DFT results

Task: estimate the RPA@PBEsol//r2SCAN+rVV10 result for SiCl4 adsorbed on silicon (100)-(2×1) terminated with one F per dimer atom (non-dissociative adsorption, θ = 0.85 nm⁻²) (remark: not checked against measurements).
Answer: adsorption energy (negative if bound) -0.19 eV

Q: What does HSE06-D3//r2SCAN+rVV10 give for SF6/hydroxylated α-Al2O3(0001), bridging OH density 15.3 nm⁻² (non-dissociative adsorption, θ = 0.73 nm⁻²) (remark: not checked against measurements)?
A: The adsorption energy (negative if bound) is -0.25 eV.

Q: What does RPBE-D3//r2SCAN+rVV10 give for EtI adsorbed on diamond(100)-(2×1), with one H on each dimer atom (non-dissociative adsorption, θ = 0.99 nm⁻²) (remark: not checked against measurements)?
A: The adsorption energy (negative if bound) is -0.36 eV.

Q: What does RPBE-D3//r2SCAN+rVV10 give for SiH4 adsorbed on fluorinated anatase TiO2(001), with 4.7 terminal F per nm² (coverage 0.78 per nm², intact) (remark: not checked against measurements; the real surface's reconstruction is left out)?
A: The adsorption energy (negative if bound) is -0.30 eV.

Task: estimate the HSE06-D3//r2SCAN+rVV10 result for pyridine adsorbed on bare In0.5Ga0.5As(110) (non-dissociative adsorption, θ = 0.69 nm⁻²) (remark: the same calculation in r2SCAN+rVV10 missed its lab check; the alloy is an ordered stand-in).
Answer: adsorption energy (negative if bound) -1.41 eV

Q: What does RPBE//rev-vdW-DF2 give for H2 adsorbed on Al/Ni-terminated NiAl(110) precovered with 8.5 O per nm² (0.94 nm² cell) (remark: the same calculation in rev-vdW-DF2 missed its lab check on clean surfaces)?
A: The adsorption energy (negative if bound) is 0.03 eV and the change in adsorption energy from the clean surface (positive if weaker) is 0.02 eV.

Q: What does rev-vdW-DF2//r2SCAN+rVV10 give for SiH4 adsorbed on fluorinated hexagonal La2O3(0001), with 15.0 F per nm² (non-dissociative adsorption, θ = 0.83 nm⁻²) (remark: not checked against measurements; one of several forms of this termination; the surface is metastable, as it has a lower form)?
A: The adsorption energy (negative if bound) is -0.24 eV.

Q: What does rev-vdW-DF2//r2SCAN+rVV10 give for CH2 on hydroxylated monoclinic ZrO2(-111) with 4.5 bridging OH per nm² (non-dissociative adsorption, θ = 0.75 nm⁻²) (remark: not checked against measurements)?
A: The adsorption energy (negative if bound) is -2.76 eV.